Co solute at the Σ13(320)[001] symmetric tilt grain boundary of fcc Cu, substitutional at Cu site, 1.45 solute atoms/nm² by r²SCAN (remark: the solute's site lies off the boundary plane) → shortest Co–Cu interatomic distance 2.64 Å, Bader charge of the Co solute 0.26 e, increase in normal expansion over the pure, solute-free grain boundary 0.01 Å, Co impurity moment 1.95 μB